First-principles data

r2SCAN+rVV10 run on RaAg2SnS4 [I222] finished: average Bader charge of Ag = 0.37 e, average Bader charge of Ra = 1.57 e, average Bader charge of Sn = 1.59 e, average Bader charge of S = -0.97 e
r2SCAN+rVV10 run on C17H14N2O [P-1] finished: average Bader charge of C = 0.15 e, average Bader charge of H = 0.10 e, average Bader charge of O = -1.25 e, average Bader charge of N = -1.29 e